First-principles data

180° polarization domain wall with (110) as its wall plane in ferroelectric tetragonal BaTiO₃, -1% in-plane biaxial strain, polar axis out of plane by r2SCAN (remark: the same calculation in r2SCAN+rVV10 missed its lab check) → δDW (2ξ of tanh profile) 3.1 Å
(112̄0)-oriented 180° wall in LiTaO₃ (R3c), Y wall, (0001) biaxial strain ε = +2% by PBEsol → δDW (2ξ of tanh profile) 2.9 Å